HSE06 hybrid DFT gives YNaSn2S4 (P2/m) an a-axis lattice constant of 6.950 Å, a cell length b of 4.039 Å, a unit-cell parameter c of 7.082 Å, a theoretical density of 4.202 g/cm^3, an avg. NN distance rNN of 2.803 Å and a β (conventional cell) of 108.3 deg.
DFT (PBEsol) predicts that Pb4Sn2Se3Te3 (Cm) (at 1.5 GPa) has an a-axis lattice constant of 14.46 Å, a cell length b of 4.363 Å, a unit-cell parameter c of 12.31 Å, a theoretical density of 7.980 g/cm^3, an avg. NN distance rNN of 3.021 Å and a mean bond length between the Sn site and its 6 nearest neighbours of 3.027 Å.